Simulation summary

1. gaseous SiH3(Me-amd), name: (N,N'-dimethylacetamidinato)silane: G0W0@ωB97X-D3(BJ)//ωB97X-D3(BJ) EB of occupied level 13 (numbered from the HOMO, degenerate levels grouped) 17.0 eV, EB of occupied level 14 (numbered from the HOMO, degenerate levels grouped) 18.7 eV
2. amorphous InGaO_x (In/Ga = 1/5), O atom (neighbours Ga at 1.83 Å (which has 4 O), Ga at 1.84 Å (4 O), Ga at 1.95 Å (5 O)), melt-quench model no. 7, without defects, 1 eV smearing, energy calibration from the experimental ZnO peak position: r2SCAN with a full core hole (remark: such values missed their lab check; a learned potential made the glass) O K-edge absorption onset at a cross section of 0.25 Mb 532.89 eV, centre of gravity of the oxygen K-edge X-ray absorption spectrum over 528–548 eV 539.20 eV, O K-edge XANES peak energy (peak 1 of 4) 534.5 eV, E_peak (O K-edge XAS, 2nd of 4 peaks) 537.7 eV, O K-edge XAS peak energy E_peak (3rd of 4) 539.7 eV, location of the 4th of 4 maxima in the O K-edge absorption cross-section 544.6 eV
3. RhCl(CO)2 on Zn-precovered Rh(111) (15.9 Zn/nm²), periodic surface cell of 1.01 square nanometres: optB88-vdW//rev-vdW-DF2 (remark: the same calculation in rev-vdW-DF2 missed its lab check on clean surfaces; it may split as it lands) E_ads (negative if bound) -2.28 eV, ΔE_ads relative to the clean surface (positive = weaker adsorption) 1.25 eV
4. Ru [Fm-3m, no. 225], (110)[1-10] shear loading, all other σij = 0: DFT (r2SCAN) (remark: this method missed its lab check; in r2SCAN an instability sets in before the peak) theoretical strength in shear τth (first local maximum of the Cauchy stress) 28.9 GPa, τ_ideal/G 0.226
5. otherwise unpassivated InN(11-20) surface, reaction H2O(g) + H* → OH* + H2(g) (exchange with a surface group; the molecule's H atom bonds to the surface group's H atom, and the rest of the molecule stays on the surface) at a surface In atom, 1.40 nm² simulation cell: RPBE//r2SCAN+rVV10 (remark: not checked against measurements; a higher saddle may lie on the way; the barrier may be largely the molecule's release from another site; the saddle covers only part of the step) surface reaction barrier from the adsorbed reactant, E_act 1.31 eV, relative energy of the transition state (zero = separated reactants) 0.40 eV, Ea,rev (from adsorbed products) 0.01 eV, overall energy barrier including desorption (largest rise from any state to a later one) 1.31 eV
6. SiHCl2 on NiSi2(111) with Si termination and an Cl precoverage of 8.7 per nm², periodic surface cell of 1.15 square nanometres: rev-vdW-DF2 (remark: the surface itself rearranges; an adsorbed state may be short-lived) shortest adsorbate-surface Si-Si bond length 2.48 Å, r_max(Cl–Si), adsorbate-internal bonds 2.07 Å, silicon–hydrogen bond length in the adsorbate 1.48 Å
7. reaction Ti(CH3)* + H* → Ti* + CH4* on Si/Ti-terminated C54-TiSi2(131) (axes a < b < c): harmonic transition-state theory on rev-vdW-DF2 (remark: this method missed its lab check on barriers; the saddle is only one stage's, and another may be higher; DFT didn't follow the whole path) log10 of the forward rate constant in s⁻¹ at 200 °C, per site at unit coverages 4.1, log10 of the forward rate constant in s⁻¹ at 300 °C, per site at unit coverages 5.7, log10 of the forward rate constant in s⁻¹ at 400 °C, per site at unit coverages 6.9, common logarithm of the rate constant of the back reaction in s⁻¹ per site, at 300 °C and unit coverages 6.9
8. monoclinic β-Ga2O3 (C2/m) with 1.67% of the Ga atoms replaced by Nb (6.3×10²⁰ cm⁻³), periodic neutral impurity centers of C1h symmetry, 6 O in the first coordination shell, pristine r2SCAN lattice vectors, non-SOC calculation: LAK on r2SCAN geometries (remark: the same calculation in HSE06 missed its lab check; dopant states pin the Fermi level, so the carrier count is an estimate) calculated change in the gap between the host-like VBM and CBM on doping 0.063 eV
9. α-cristobalite SiO2(101) with a single-silanol density of 4.9 nm⁻², loss peak (mostly the O-H stretch of hydrogen-bonded OH bonded to Si; the highest in wavenumber of 3 such) in the infrared difference spectrum (after less before, reacting groups only, field normal to the surface, 20 cm-1 line width) of the step Si-O-H* + HfCl4 → Si-O-HfCl3* + HCl (earlier: SiCl4 binds at O-H and loses Cl as HCl, then H2O replaces the grafted group's Cl with OH, releasing HCl (three times)), slab model with a cell area of 1.6 nm²: r2SCAN+rVV10 (remark: such values missed their lab check in r2SCAN+rVV10; the product may have lower forms) ν̃_harm 3657 cm⁻¹
10. 4H-SiC [P63mc], F on C's site next to a vacancy of C, on the quasi-cubic site of C and the quasi-cubic site of C, net spin 0 μB at charge +3 and 1 μB at charge +2, in a metastable form at charge +3: HISS (remark: from an extrapolated curve; such barriers missed their lab check, and real ones can be far lower) classical thermal barrier for electron capture from the 1D configuration-coordinate model, starting charge state +3 1.36 eV
11. (2×1)-reconstructed Ge(100) with one H on every dimer atom after H→Br exchange of 6.3 per nm², in-plane supercell area: 1.28 nm2: r2SCAN+rVV10 mean Bader charge before modification of surface Ge bonded to 1 Br of the added atoms 0.31 e, Q_Bader (mean, after modification) of surface Ge bonded to 1 added Br 0.42 e, dbb(Ge–Ge), mean over intact back bonds, before modification, surface Ge bonded to 1 added Br 2.463 Å, mean Ge–Ge back-bond length after modification, intact back bonds of surface Ge bonded to 1 added Br 2.471 Å
12. clean MgO(100), band of the skeletal bend at N bonded to two C and Mg (mixed with the Mg-N stretch of N bonded to two C and Mg; rock of CH3 bonded to N; one mode per cell) at the reacting site after the step SiMe3(NMe2) → SiMe3* + NMe2*, slab model with a cell area of 1.4 nm²: r2SCAN+rVV10 (remark: the product may have lower forms) relative contribution of the named vibration to the band 38 %
13. t-HfO2, B_O, μi = μi(pure element) for every species: hybrid DFT (HSE06) (remark: an unsure finite-size correction; not checked against measurements) defect formation enthalpy with the Fermi energy at midgap 1.07 eV
14. a-In–Ga–Zn–O with cation ratio In:Ga:Zn = 2:1:2, Zn atom (bonded to 4 O and 1 H; to 4 O without the defect; 1.97 Å from the defect) at an O vacancy with one H 2.2 Å away (charge -1; as H on metal; the missing O was bonded to 3 In and 1 Ga; the metals nearest to the vacant site are Ga at 1.6 Å, In at 2.2 Å, In at 2.5 Å, In at 2.5 Å and Ga at 3.4 Å): LAK on r2SCAN geometries (remark: such values missed their lab check; a learned potential made the glass; it may ionize in a larger cell; metals trap two of the electrons, and in HSE06 such forms are almost never as stable as charge +1) ⁶⁷Zn NQCC (C_Q) 25.9 MHz
15. splitting of surface-bound SiHN(C(CH3)(NCH3))(CH3) into surface-bound SiN(C(CH3)(NCH3))(CH3) and one hydrogen adatom on the CoSi2(110) face terminated by both cobalt and silicon: rev-vdW-DF2 silicon-hydrogen distance in the activated complex (bond being broken) 2.08 Å, ν_imag of the transition state (magnitude, slab frozen) 523 cm⁻¹, net adsorbate charge at the transition state from Bader analysis -1.09 e, ΔE_ZPE‡ for the forward reaction -0.09 eV
16. α-Al2O3 [R-3c, no. 167], Mg_Al-V_O pair, spin state with total moment 0 μB for defect charge +1 and 1 μB for defect charge 0: HISS (remark: this method missed its lab check) transition level ε(+1/0) measured from the VBM 4.63 eV, transition level ε(+1/0) measured down from the CBM 4.82 eV
17. a shorted capacitor of polar (Pca21) Hf0.5Zr0.5O2 (001) between W(110) electrodes, 8 cation planes thick, ordered alloy, bcc W strained to fit the film, single domain, polarization counted from cubic fluorite, with Sn in place of all the outermost cations at its top interface, polarized away from the top interface: r2SCAN+rVV10 (remark: not checked against measurements; an interface reacted) zero-field surface-normal polarization of the local structure at mid-thickness (cubic fluorite taken as P = 0) 51.2 μC cm⁻², electric displacement field at the center of the film 50.7 μC cm⁻², εzz at the film center (relative to bulk at the same in-plane lattice) -0.1 %
18. [WO2(C2HO4)2(C2H2O4)(H2O)] species in an aqueous medium, octahedral, singlet, ligand bound by 3 carboxyl O, protonated at carboxyl O ×4; ligand, in any protonation state: oxalate: ωB97M-V/SMD//B3LYP-D4 with 12 explicit outer waters sum of IAO charges on the outer-shell water molecules 0.42 e
19. NiAl [Pm-3m, no. 221], random distribution of Ga on the Al sublattice, Al-site fraction 50%, overall site fraction 25.0/100: r2SCAN on PBEsol geometries density of states at the Fermi level 0.37 states/(eV atom)
20. rhombohedral MoS2, Er_Mo: hybrid DFT (HSE06) (remark: a charge may not be stable; not checked against measurements; 4f levels left out) transition level ε(-2/-3) measured from the VBM 1.14 eV, transition level ε(-2/-3) measured down from the CBM 0.15 eV
21. amorphous In-Ga-Zn oxide (In:Ga:Zn = 3:1:1), defect-free, quenched sample 5: HSE06 ΔSCF on r2SCAN geometries (remark: such values missed their lab check; a learned potential made the glass) change in the site-averaged binding-energy spacing ΔEB(O 1s − In 3d) on going from crystalline In2O3 to the sample 0.03 eV, change in the average O 1s − Ga 2p binding energy difference relative to crystalline β-Ga2O3 -0.40 eV, change in the site-averaged binding-energy spacing ΔEB(O 1s − Zn 2p) on going from crystalline ZnO to the sample -0.48 eV
22. phosphosilicate glass (PSG) with P:Si = 1:8 (Si32P4O74 model), reaction P-O + HBr → P-Br + H-O of one molecule with one P-O bond, for one 1.54 Å bond taken as typical, with O (linking 1 P and 1 Si at 157°) displaced from the attacked P (4-fold coordinated by O): PBE0-D3(BJ) on r2SCAN+rVV10 geometries (remark: barely checked against measurements; the glass is a bond-switching model; probably about 0.2 eV too low, to judge by coupled cluster on molecules) barrier height ΔE‡ relative to the infinitely separated molecule and glass 2.14 eV, reaction barrier measured from the molecule's most stable state beside the bond 2.57 eV
23. diffusion of the pair of substitutional Cl and a vacancy on Sc sites along the Σ5 (210)[001] symmetric tilt grain boundary in L12 Al3Sc: DFT (r2SCAN) (remark: not checked against measurements) defect formation energy at the boundary minus that of the same defect in bulk Al3Sc -1.92 eV
24. hydroxylated (010) surface of β-Ga2O3 with terminal and bridging OH densities of 5.8 and 5.8 nm⁻², respectively, reaction O-H* + GaBr3 → O-GaBr2* + HBr (first ligand exchange), 1.37 nm² simulation cell: RPBE//r2SCAN+rVV10 (remark: not checked against measurements) ΔE_ads before reaction (negative if bound) -0.43 eV, E_rxn (separated products vs. separated reactants) 0.15 eV, reaction energy from separated reactants to separated products, best site found -0.07 eV, reaction energy from separated reactants to adsorbed products, before desorption 0.16 eV, E_des of the gaseous product -0.01 eV
25. one H atom captured in an O vacancy in a-InSnZnO_x (In:Sn:Zn = 1:1:1), average over sites, Fermi energy at the conduction band bottom, with respect to ½O2 and ½H2: hybrid DFT (HSE06) (remark: a learned potential made the glass; not checked against measurements; some of its traps are shallow in r2SCAN, and may ionise in a larger cell; at some sites another trap is over 1 eV lower) charged-state formation energy (q = -1) 4.71 eV
26. bare Cu2O(111), B atom (in B2H6; bonded to 3 H, and to O of the surface) of reacted B2H6 (rearranged), coverage 0.81 per nm²: r2SCAN ΔSCF on r2SCAN+rVV10 geometries (remark: not checked against measurements; another termination may be more stable; the surface is metastable, as it has a lower form; includes a rearrangement of the slab; other products may be lower) initial-state contribution to the B 1s core-level shift relative to B bonded to 4 H and B in gas-phase B2H6 0.47 eV
27. NH/TiN(111) (1 ML, bulk-continuation N sites), surface N atom (bonded to 3 Ti, and to Ti of the adsorbate; 0.1 Å above the adsorbate-free surface's top heavy atom) beside the adsorbed product of the step N-TiCl3* + H → N-TiCl2* + HCl (earlier: TiCl4 binds at N-H and loses Cl as HCl), θ = 1.08 nm⁻²: PBEsol ΔSCF on r2SCAN+rVV10 geometries (remark: its lab check passed, but had no case like this; an idealized termination; the product may have lower forms) N 1s binding energy (referenced to the Fermi level, calibrated to one measured line) 396.57 eV, EB(N 1s) − EB(substrate N 1s) -0.86 eV
28. clean InP(110) surface, C atom (in C2H6Al; bonded to 3 H and Al; C-Al 1.95 Å) of the adsorbed product of the step AlMe3 → AlMe2* + Me*, θ = 0.68 nm⁻²: PBEsol ΔSCF on r2SCAN+rVV10 geometries (remark: its lab check passed, but had no case like this; the product may have lower forms) binding energy Eb of the carbon 1s level with respect to the vacuum level of the surface without adsorbates (calibrated to one measured line) 288.35 eV
29. amorphous InGaO_x (In/Ga = 3/1), 54 In atoms, pristine, quenched model 6: DFT (r2SCAN) (remark: not checked against measurements; a learned potential made the glass) standard deviation of per-atom In 1s binding-energy shifts in the initial-state approximation 0.29 eV, lowest In 1s binding energy relative to the mean over In atoms (initial state) -0.79 eV, maximum initial-state In 1s binding-energy shift relative to the mean over these atoms 0.54 eV
30. gaseous MoCl5(NHMe2), name: pentachloro(dimethylamine)molybdenum: binary-encounter-Bethe (BEB) theory on G0W0 levels//ωB97X-D3(BJ) (remark: not checked against measurements) ionization rate constant Kiz for Maxwellian electrons at Te = 2 eV 7.2e-16 m³/s, ionization rate constant Kiz for Maxwellian electrons at Te = 3 eV 6.4e-15 m³/s, ionization rate constant Kiz for Maxwellian electrons at Te = 5 eV 4.3e-14 m³/s, ionization rate constant Kiz for Maxwellian electrons at Te = 10 eV 2.3e-13 m³/s
31. La,Ta-codoped polar orthorhombic HfO2 (Pca2₁) with 6.25% La and 6.25% Ta on the cation sites, (001) film, 0% biaxial strain, Hf28La2Ta2O64 SQS cell, homogeneous polarization switching via the tetragonal phase: DFT (r2SCAN) (remark: the same calculation in r2SCAN+rVV10 missed its lab check; the tetragonal structure is distorted; real films switch at far lower fields) intrinsic coercive field for forward switching, from the steepest slope of the energy path 12.7 MV/cm, ideal coercive field from the steepest point of the switching energy profile, backward 14.6 MV/cm
32. amorphous In-Zn oxide (In:Zn = 1:2), In atom (bonded to 5 O; 3.18 Å from the defect) at an O vacancy holding two H (charge +2; as one H on metal and a hydroxyl; the missing O was bonded to 2 In and 1 Zn; nearest metals Zn at 1.9 Å, In at 2.0 Å, In at 2.0 Å, In at 3.2 Å and Zn at 3.9 Å): HSE06 on r2SCAN geometries (remark: such values missed their lab check, which had only other elements; a learned potential made the glass) indium-115 quadrupolar coupling C_Q -200 MHz